When a freestanding sheet of ordered In0.875Ga0.125Se is calculated with GGA-PBEsol (remark: doubtful), the ionization energy is 6.01 eV. We ran GGA-PBEsol on the Hg3STe2 (100) surface [Imm2] (film thickness 4.5 Å) and found that its ionization energy is 5.17 eV. We ran r²SCAN on the ZnAl2Se4 (101) surface [I-42m] (film thickness 14.6 Å) and found that its ionization energy is 6.27 eV. When the CsPdBr3 (110) surface [C2/c] (film thickness 19.0 Å) is calculated with N12, the ionization energy is 4.88 eV.